Simulation summary

With PBEsol, we obtain for the Al5GeP4(120) surface (space group I-4) an electron work function of 5.10 eV.
With HSE06, we obtain for ZnAl2P4H4 (space group I-4) (carriers: holes) a smallest principal hole effective mass (HSE06) of 0.74 m_0, a maximum effective mass of holes over all directions with the HSE06 hybrid functional of 0.90 m_0, an assured hole DOS mass mdh calculated with the HSE06 hybrid functional of 1.49 m_0, a hole Fermi surface complexity factor (HSE06) of 3.1, an assured hole Fermi surface complexity factor (HSE06) of 2.6 and a minimum same-k energy spacing between the topmost valence band and the next near the valence band maximum in HSE06 of 0.03 eV.